Calculated properties

At the HSE06 level, tetragonal MgYAu₂ in P4/mmm, #123 shows a computed electronic band gap of 0.00 eV.